DFT results

With rev-vdW-DF2, we obtain for decomposition of adsorbed RhCl(PF3)2 to adsorbed RhCl(PF3) and adsorbed PF3 on Rh(111) with 12.7 preadsorbed H atoms per nm² (surface cell area 1.57 nm²) (remark: the barrier may be too high, as the path starts above the reactants' lowest state) a breaking Rh-P bond distance at the TS of 2.50 Å, a modulus of the imaginary harmonic frequency of the transition structure on a rigid slab of 35 1/cm, a net adsorbate charge at the transition state from Bader analysis of -0.26 e and a ZPE(TS) − ZPE(reactant state) of -0.02 eV.